clean (-111) facet of monoclinic HfO2, reaction Hf(NEtMe)4 → Hf(NEtMe)3* + NEtMe* (dissociative adsorption), 1.31 nm² supercell by ωB97M-V//r²SCAN+rVV10 (remark: not checked against measurements) → reaction energy (from the separated reactants to the product) -3.80 eV, reaction energy (from the separated reactants to the product, at the best site found) -4.54 eV
the reaction Ti(N(CH3)2)2(NH3)* → Ti(N(CH3)2)(NH3)* + N(CH3)2* on N/Ti-terminated TiN(100) by rev-vdW-DF2 (remark: a lower path, on which other bonds change too, may exist) → Ti-N distance in the transition state (breaking bond) 3.44 Å, magnitude of the transition state's imaginary frequency (rigid slab) 89 cm-1, net Bader charge on the adsorbate in the transition state -0.10 e, zero-point correction to the forward barrier -0.07 eV
slab model of the orthorhombic Pca21 ZrO2 (101) surface (free-standing, 8 cation layers), polar c axis, coverage of 1 H2O per 37 Å² on each face by LDA on r²SCAN+rVV10 geometries (remark: not checked against measurements) → energy of the crystal that it was cut from relative to the bulk monoclinic (P21/c) phase 40.1 meV per cation
CCHCHCHCCH2CH2CO adsorbed on Rh(211) by r²SCAN+rVV10//rev-vdW-DF2 (remark: the same calculation in rev-vdW-DF2 missed its lab check; the slab's lower magnetic state isn't used) → formation energy (against CH4(g), H2O(g) and H2(g)) 7.49 eV
amorphous InGaZnO4 (cooled at 270 K/ps), O atom (bonded to 2 Ga and 1 Zn; 2.80 Å from the defect) at an O vacancy holding one H (charge -1; as H on metal; the missing O was bonded to 2 In and 2 Zn; nearest metals Zn at 1.7 Å, Zn at 1.9 Å, In at 2.7 Å, In at 2.7 Å and Ga at 3.2 Å) by LAK on r²SCAN geometries (remark: such values missed their lab check; a learned potential made the glass; metals trap two of the electrons, and in HSE06 such forms are almost never as stable as charge +1; includes a lasting rearrangement of the glass) → quadrupole coupling C_Q of ¹⁷O 4.42 MHz
gas-phase reaction GeCl(OiPr)3 → GeCl(OiPr)2 + OiPr by PBE0-D3(BJ) (remark: not checked against measurements) → bond dissociation enthalpy at 298 K 359.0 kJ/mol, reaction entropy at 298 K and 1 bar 212 J/(mol K)
anatase titanium(IV) oxide (space group I41/amd), point defect Fe_{i} by DD-RSH-CAM (remark: this charge state isn't settled) → distance from the Fe atom to its nearest neighbour, O (charge +6) 1.80 Å, distance from the Fe atom to its nearest neighbour, O (charge +3) 1.91 Å, distance from the Fe atom to its nearest neighbour, O (charge +2) 1.99 Å, distance from the Fe atom to its nearest neighbour, O (charge +1) 1.96 Å, distance from the Fe atom to its nearest neighbour, O (charge 0) 1.97 Å
porous organosilica glass (SiCOH) with Me/Si = 2/3 (simulation cell: Si27C18O45H54), reaction Si-CH3 + H2O → Si-OH + CH4 of one molecule with one Si-CH3 bond, initial state with the molecule beside one typical 1.84 Å bond, which joins the target Si (neighbors: 3 O, 1 C) to the leaving C (neighbors: 3 H, 1 Si, angles to this bond 111°, 111° and 112°) by r²SCAN+rVV10 (remark: the glass is a bond-switching model) → distance from the attacked Si to the leaving C 1.84 Å, distance from the attacked Si to the molecule's O 3.63 Å, distance from the molecule's O to the transferred H 0.97 Å, distance from the leaving C to the transferred H 4.85 Å